DFT results

[HISS] fluorite-type AuIn2, +1.5% [111] uniaxial strain, lateral dimensions fixed: density of states within about 0.2 eV of the Fermi level = 0.298 states/eV per atom, mean Fermi velocity = 14.22 10⁵ m/s
[vdW-DF2] S4 V5 (I4/m): density of states within about 0.2 eV of the Fermi level = 0.662 states/eV per atom
[TM] SnSe (P63/mmc): density of states within about 0.2 eV of the Fermi level = 0.222 states/eV per atom, mean Fermi velocity = 7.172 10⁵ m/s, energy relative to the I4/mmm structure = 19.47 meV/atom
[mBEEF] Co1 Ge1 Sm1 (P4/nmm), cell parameters taken from SmCoSi: density of states within about 0.2 eV of the Fermi level = 1.736 states/eV per atom, spin polarisation near the Fermi level = 72.18 %, largest spin moment on one atom = 5.644 μB
[HISS] Ag2 Ca3 Ga1 (P4/mmm), biaxially strained by -1% in the (100) plane: density of states within about 0.2 eV of the Fermi level = 0.536 states/eV per atom, energy relative to the unstrained cell = 1.283 meV/atom, mean in-plane stress, positive in tension = -0.721 GPa
[DFT-r2SCAN] Cd1 Te5 Zn4 (R-3m) (remark: doubtful): density of states within about 0.2 eV of the Fermi level = 0.407 states/eV per atom
[optB88-vdW] Au1 Ge4 (Ccce), biaxially strained by -1.2% in the (010) plane: density of states within about 0.2 eV of the Fermi level = 0.414 states/eV per atom
[DFT-r2SCAN] Ag3 Cu4 Pt1 (Pmm2), biaxially strained by +0.5% in the (100) plane: density of states within about 0.2 eV of the Fermi level = 0.231 states/eV per atom, energy relative to the unstrained cell = 0.224 meV/atom, mean in-plane stress, positive in tension = 0.633 GPa
[DFT-r2SCAN] Gd3FeIn (Pm-3m) (remark: doubtful): density of states within about 0.2 eV of the Fermi level = 0.730 states/eV per atom, spin polarisation near the Fermi level = 27.94 %, largest spin moment on one atom = 7.111 μB
[DFT (LDA)] ZrSe2 (P4/nmm): density of states within about 0.2 eV of the Fermi level = 0.129 states/eV per atom
[MS2] MnSiN2 (P63/mmc), on the lattice of MnCN2: density of states within about 0.2 eV of the Fermi level = 0.252 states/eV per atom, largest spin moment on one atom = 3.055 μB
[DFT-r2SCAN] Cd4 Pd2 Y3 (C2/m): density of states within about 0.2 eV of the Fermi level = 0.444 states/eV per atom
[N12] As1 B3 In2 N4 (Imm2), biaxially strained by +4.5% in the (001) plane (remark: doubtful: the k-mesh, or the interpolation on it, may be too coarse): density of states within about 0.2 eV of the Fermi level = 0.231 states/eV per atom
[r²SCAN+rVV10] IrTi4Al5 (P4/mmm): density of states within about 0.2 eV of the Fermi level = 0.744 states/eV per atom
[WC] Al2 Ga2 Lu1 (I4/mmm), biaxially strained by +1% in the (001) plane: density of states within about 0.2 eV of the Fermi level = 0.421 states/eV per atom
[DFT-HSE06] Al2 Cu3 Nb2 Rh1 (P3m1), cell parameters taken from Hf2RhCu3Al2: density of states within about 0.2 eV of the Fermi level = 0.395 states/eV per atom